Within r²SCAN, Ca3PClBr2 (P4/mmm, tetragonal) is found to have a computed energy band gap of 2.03 eV.
Within PBEsol, the (001) surface of Ti3Zn2N (P4132) (5.1 Å film) is found to have a computed energy band gap of 0.00 eV.
A slab model of the (10-10) surface of Li3LaAs2 (≈11-Å-thick layer) was studied in HSEsol, where its computed energy band gap equals 0.68 eV.
Sr8BiSb2AsBr4 (Pm, monoclinic) was studied in TPSSh, where its computed energy band gap equals 1.43 eV.
Within vdW-DF-C09, PtTa2Te6 (P-1, triclinic) is found to have a computed energy band gap of 0.00 eV.
BaHfSe3(010) (Cmcm, orthorhombic) (slab thickness = 10.7 Å) was studied in HSE06, where its computed energy band gap equals 1.11 eV.
LiRhSe2(10-10) (P-3m1, trigonal) (slab thickness = 9.8 Å) was studied in HSE06, where its computed energy band gap equals 0.53 eV.
Within r2SCAN+SOC, Ba3In2Ge2 (Immm, orthorhombic) is found to have a computed energy band gap of 0.00 eV.
ordered AgGaS0.5Se1.5 (C2, monoclinic) was studied in r²SCAN, where its computed energy band gap equals 1.07 eV.
Within HSE06, RuCu2Al6(10-11) (P-3m1, trigonal) (slab thickness = 9.9 Å) is found to have a computed energy band gap of 0.00 eV.
Within HSE06, HfNbTi2O8(100) (Cmmm, orthorhombic) (slab thickness = 9.9 Å) is found to have a computed energy band gap of 0.00 eV.
Within HSE06@PBE, TeSe5(100) (C2, monoclinic) (slab thickness = 21.1 Å) is found to have a computed energy band gap of 0.90 eV.
A slab model of the (100) surface of BaNiO2 (≈14-Å-thick layer) was studied in HISS, where its computed energy band gap equals 2.11 eV.
MgZn2S2Te(100) (Imm2, orthorhombic) (slab thickness = 4.0 Å) was studied in HSE06, where its computed energy band gap equals 2.97 eV.
Within HSE06, the (101) surface of Y5PdCu4 (P4/mmm) (10.1 Å film) is found to have a computed energy band gap of 0.00 eV.
PdZn5 (P-62m, hexagonal) was studied in HSE06, where its computed energy band gap equals 0.00 eV.
A (010) film of Pb3Sn2Se5 (about 9 Å thick ({100} on the underlying cubic axes), with Ge for the outermost Sn) was studied in HSE06, where its computed energy band gap equals 0.89 eV.
V2MoSi (Ama2) was studied in PBEsol, where its computed energy band gap equals 0.00 eV.
Rb5Cl4I (C2/m) was studied in HSE12, where its computed energy band gap equals 5.30 eV.
A slab model of the (0001) surface of Co (roughly 10 Å in thickness, outermost Co sites occupied by Rh) was studied in HISS, where its computed energy band gap equals 0.00 eV.
Within LDA, Ca4SnP(101) (P4/mmm, tetragonal) (slab thickness = 12.3 Å) is found to have a computed energy band gap of 0.00 eV.
ScAl2Si2(0001) (P-3m1, trigonal) (slab thickness = 12.3 Å) was studied in SCAN+rVV10, where its computed energy band gap equals 0.00 eV.
Within HSE06, a slab model of the (10-10) surface of Fe3Ga (roughly 13 Å in thickness, outermost Fe sites occupied by Ni) is found to have a computed energy band gap of 0.00 eV.
Within HSE06, Mn8N(111) (Fm-3m, cubic) (slab thickness = 8.2 Å) is found to have a computed energy band gap of 0.00 eV.
ordered Ba0.75Sr0.25Au2AlSn (I4mm, tetragonal) was studied in PBEsol, where its computed energy band gap equals 0.00 eV.
Within r2SCAN+rVV10, ordered W0.8Mo0.2 (I4/m, tetragonal) is found to have a computed energy band gap of 0.00 eV.
MgPdAuZn (F-43m) was studied in HSE06, where its computed energy band gap equals 0.00 eV.
Within HSE06, Nb5Co6Pt (Immm) is found to have a computed energy band gap of 0.00 eV.
Within PBEsol, Pb3SnO6(11-20) (R-3, rhombohedral) (slab thickness = 8.9 Å) is found to have a computed energy band gap of 0.84 eV.
Within PBEsol, TaNb3Mo(100) (P-1, triclinic) (slab thickness = 10.3 Å) is found to have a computed energy band gap of 0.00 eV.
ordered Ba2As0.5P0.5(101) (P4/mmm, tetragonal) (slab thickness = 17.6 Å) was studied in HSE06, where its computed energy band gap equals 0.00 eV.
Within HISS, the (001) surface of FeZn2 (Cmcm) (4.2 Å film) is found to have a computed energy band gap of 0.00 eV.